Calculated properties

## cubic nickel disilicide in Fm-3m, interstitial nickel (Ni_i)
r²SCAN + defect scattering theory results
remark: not checked against measurements; the real crystal may never be dilute in its defects
residual resistivity in the dilute limit: 8.07 μΩ cm per at.%

## amorphous In-Zn-O with In:Zn = 1:3, Zn atom (neighbours O at 1.93, 2.00, 2.03 and 2.08 Å; nearest metal Zn at 2.78 Å; 2.78 Å from the defect) at interstitial H (charge +1; as a hydroxyl; nearest metals Zn at 2.3 Å, In at 2.5 Å, Zn at 2.7 Å, Zn at 2.7 Å and Zn at 2.8 Å)
LAK on r²SCAN geometries results
remark: such values missed their lab check; a learned potential made the glass; includes a lasting rearrangement of the glass
quadrupole coupling C_Q of ⁶⁷Zn: -22.9 MHz
field-gradient asymmetry η: 0.32

## SiCl(CH3)3 adsorbed on Co(0001)
r²SCAN+rVV10//rev-vdW-DF2 results
remark: the same calculation in rev-vdW-DF2 missed its lab check
adsorption energy (negative if bound): -0.66 eV
formation energy (against CH4(g), SiH4(g), HCl(g) and H2(g)): -1.00 eV

## Ta(NH2)2⁻ formation by electron attachment to gas-phase TaO(NH2)2 with loss of a neutral oxygen atom
B2GP-PLYP-D3(BJ)//ωB97X-D3(BJ) results
remark: not checked against measurements; spin-contaminated
thermochemical threshold energy at 0 K: 8.21 eV